r2SCAN run on ordered Sr1.5Ca1.5Pd2 (Amm2) finished: elastic constant (C11) = 54.6 GPa, elastic constant (C12) = 29.1 GPa, elastic constant (C13) = 28.8 GPa, elastic constant (C22) = 65.4 GPa, elastic constant (C23) = 23.9 GPa, elastic constant (C33) = 70.9 GPa
r2SCAN+rVV10 run on PbSr2BaI8 (P2/m) finished: electrons per atom (filled shells, Ba 5p) = 6.0, band centre from the valence band top (filled shells, Ba 5p) = -12.31 eV, electrons per atom (filled shells, Pb 6s) = 2.0, band centre from the valence band top (filled shells, Pb 6s) = -6.76 eV, electrons per atom (filled shells, Pb 6p) = 1.5, electrons per atom (filled shells, I 5p) = 5.6